Formula; Symmetry; Functional; Remark; Highest Γ-point phonon frequency [cm^-1]
Ta4Mo; R-3m; PBEsol; without LO-TO splitting; 206
cobalt distannide (CoSn2); I4/mcm; r2SCAN; without LO-TO splitting; 226
Ga2SiTe; I-42d; PBEsol; without LO-TO splitting; 401
TiRuSi; Pnma; PBEsol; without LO-TO splitting; 439